First-principles data

When an O atom (bonded to 1 In, 1 Ga and 1 Zn; 3.08 Å from the defect) at an O vacancy (charge 0; the missing O was bonded to 1 In, 1 Ga and 1 Zn; nearest metals Ga at 1.7 Å, Zn at 1.7 Å, In at 2.2 Å, In at 3.0 Å and Zn at 3.3 Å) in amorphous indium gallium zinc oxide with an atomic ratio of In:Ga:Zn = 2:1:3 is calculated with r2SCAN (remark: not checked against measurements; a learned potential made the glass; with the core hole its sign may differ), the initial-state ΔBE(O 1s) vs. the O mean in the defect-free film is -0.47 eV and the ΔE_B(O 1s, initial state) with respect to the same site in the defect-free cell is -0.15 eV. We ran RPBE//r²SCAN+rVV10 on the etch step (*Si)2(*SiH)Si(NH2) + HBr(g) → (*Si)2(*SiH)SiBr + NH3(g) (HBr replacing NH2) on (2×1)-reconstructed Si(100) surface with one NH2/H pair on every dimer and all NH2 on the same side of the row (A_cell = 1.18 nm²) (remark: not checked against measurements) and found that its reaction energy from separated reactants to separated products is -0.75 eV, its reaction energy from separated reactants to adsorbed products is -0.44 eV and its desorption energy of the gas-phase product is -0.31 eV. We ran r²SCAN on HSE06 geometries on a complex of a boron atom occupying a carbon lattice site and a gallium atom occupying a silicon lattice site in 4H-carborundum (P6_3mc) (4H polytype, charge -1, spin 1/2, on the hexagonal site of Si and the quasi-cubic site of C, about Cs symmetry, nucleus: C with 3 Si at 1.85 to 1.86 Å and 1 Ga at 1.98 Å, 3.28 Å from the atom with the most spin, mean of 2 alike) (remark: in a test radical the isotropic part was over 25% off the all-electron value) and found that its ¹³C isotropic hyperfine parameter a_iso is 13.6 MHz and its ¹³C anisotropic hyperfine parameter b (A∥ = a + 2b) is 6.15 MHz. When a 5-layer stack of BN in Ab Bc Ca Ab Ca stacking (site order: bottom to top, uppercase = anion) is calculated with optB86b-vdW (remark: not checked against measurements; this method probably binds layers somewhat too strongly), the interlayer binding energy per interface is 25.52 meV/Å^2.